The recoil ejection of SiF from the surface of fluorine-terminated silicon (100) in the 2×1 reconstruction (one F at each end of every dimer) (kick 25° from the outward normal at a random open azimuth to the group SiF as a whole, which has 3 Si-Si bonds to the surface and whose Si lies 1.51 Å below the highest atom, 1.18 nm² cell at 0 K, one trajectory after a recoil of 8.762 eV) was studied in r²SCAN molecular dynamics, where its upward displacement of the SiF after 125.2 fs equals 3.52 Å, its upward displacement of the SiF after 159.79 fs equals 4.03 Å and its upward displacement of the SiF after 199.02 fs equals 4.54 Å.
Within r²SCAN molecular dynamics, the recoil ejection of SiF from the surface of Si0.5Ge0.5(100)-(2×1), with one H on each dimer atom, then modified (H replaced by F: 3.3 per nm²) (kick along the outward normal to the group SiF as a whole, which has 3 Si-Ge bonds to the surface and whose Si lies 1.52 Å below the highest atom, 1.22 nm² cell at 0 K, one trajectory after a recoil of 7.502 eV) is found to have an upward displacement of the SiF after 10.3 fs of 0.56 Å, an upward displacement of the SiF after 20.8 fs of 1.05 Å, an upward displacement of the SiF after 32.8 fs of 1.51 Å, an upward displacement of the SiF after 47.8 fs of 2.00 Å, an upward displacement of the SiF after 65.8 fs of 2.53 Å and an upward displacement of the SiF after 85.3 fs of 3.02 Å.
Within r²SCAN molecular dynamics, the recoil ejection of SiF from the surface of amorphous Si$_3$N$_4$ bearing fluorine and NH in a rearranged geometry (kick along the outward normal to the group SiF as a whole, which has 3 Si-N bonds to the surface and whose Si lies 1.49 Å below the highest atom, 1.16 nm² cell at 0 K, one trajectory after a recoil of 16.52 eV) (remark: a learned potential made the glass) is found to have an upward displacement of the SiF after 81.41 fs of 3.52 Å and an upward displacement of the SiF after 103.91 fs of 4.03 Å.